Computed values

With PBEsol ΔSCF on r2SCAN+rVV10 geometries, we obtain for a surface Hf atom (bonded to 6 O, and to Cl of the adsorbate; 1.5 Å below the adsorbate-free surface's top heavy atom; one of 2 alike) beside reacted SiMeCl3 (split into CH3Cl2Si (on Hf and O) and Cl (on Hf)) on hydroxylated monoclinic HfO2(-111) surface (2.3 terminal OH/nm², 2.3 bridging OH/nm²) (adsorbed at a surface density of 0.76 × 10¹⁴ per cm²) (remark: its lab check passed, but had no case like this; other products may be lower; less sure for a transition metal in a compound) a Hf 4f7/2 relative binding energy (substrate line set to zero) of 0.08 eV.